According to HSE, Mn2Fe2Ni in I4mm (+0.5% uniaxial strain along [001]) has a calculated band gap of 0.00 eV. At the HSE level, zircon-type LuAsO4 (at 6 gigapascals) shows a calculated band gap of 6.22 eV. According to DFT-LDA, ScAgCr2O8 in I-4m2 (at 7.5 GPa) has a calculated band gap of 0.39 eV. According to HSE, rhombohedral AuKCl2 in R-3m has a calculated band gap of 4.98 eV.